Computed values

## Cu2SiS3 (space group Cmc2_1), +1.5% equibiaxial strain in (010)
DFT-PBEsol results
average volume per atom: 17.4 Å³/atom

## Pt7Au (space group Fm-3m)
DFT-r2SCAN results
computed band gap E_g: 0.00 eV

## NbCrCo (space group Imma), under 12 GPa pressure
DFT-r2SCAN results
remark: without LO-TO splitting
top zone-centre optical mode: 362 cm⁻¹

## ordered ZrTa0.5Nb2.5O6 (space group P1)
r2SCAN+D3(BJ)-ATM results
remark: doubtful: it includes the strain energy of another functional's geometry
ΔE_mix vs. R-3 ZrNb3O6 and R-3 ZrTa3O6: -1.891 meV atom⁻¹

## LiScTe2 (space group P-3m1)
DFT-HSE06 results
Debye temperature from elastic constants: 253.8 K

## SbInTe3 (space group P2_1/m)
DFT-PBEsol results
formation energy per atom: -0.18 eV/atom

## SrAgZnGa (space group R3m)
DFT-r2SCAN results
DOS near E_F (about ±0.2 eV): 0.449 states/eV per atom
Fermi velocity averaged over the Fermi surface: 6.098 10⁵ m/s
polarization-averaged intraband plasma energy: 4.974 eV
basal-plane Drude plasma energy ħω_p: 5.734 eV
directionally averaged resistivity–mean free path product: 15.67 10⁻¹⁶ Ω m²
ρλ perpendicular to the c-axis: 12.15 10⁻¹⁶ Ω m²

## WVSiGe3 (space group Cm)
DFT-PBEsol results
remark: without LO-TO splitting
top zone-centre optical mode: 345 cm⁻¹

## CoBiS4 (space group C2/m)
DFT-HSE06 results
computed band gap E_g: 0.00 eV

## Fe3Al2Ge (space group P-3m1), at the lattice parameters of Fe3Al2Si
DFT-r2SCAN results
remark: without LO-TO splitting
top zone-centre optical mode: 409 cm⁻¹

## AgAlSTe (space group I212121), on the lattice of AgGaSTe
evGW@r2SCAN results
computed direct band gap: 2.429 eV

## TiTa2W (space group Immm)
DFT-PBEsol results
DOS near E_F (about ±0.4 eV): 1.168 states/eV per atom
maximum zone-centre vibrational frequency of the computational cell: 236.5 cm⁻¹

## InGaSe3 (space group P2_1/m)
rVV10 results
average volume per atom: 28.3 Å³/atom

## AlB2N3 (space group I-4m2), under 6 GPa pressure
DFT-PBEsol results
computed direct band gap: 3.442 eV

## Ru, uniaxial strain ε = +3% along [11-20]
DFT-HSE06 results
DOS near E_F (about ±0.2 eV): 0.638 states/eV per atom
Fermi velocity averaged over the Fermi surface: 8.002 10⁵ m/s
strain energy: 20.43 meV atom⁻¹
tension-positive uniaxial stress: 15.54 GPa

## BaSr2Tl3Sn3H3 (space group R3)
MACE-MPA-0 (machine-learned potential) results
Hill shear modulus: 16.89 GPa
Hill-averaged Young's modulus: 42.24 GPa
elastic constant C11: 68.46 GPa
elastic constant C12: 29.03 GPa
elastic constant C13: 16.25 GPa
elastic constant C33: 27.30 GPa